With r2SCAN meta-GGA, we obtain for Hf at the bcc Mo Σ19 (116)[1-10] symmetric tilt boundary (one solute atom per 0.61 nm²) (remark: not checked against measurements) an energy change on moving the solute from a substitutional site in bulk Mo to the free-surface site where cleavage leaves it of -0.45 eV.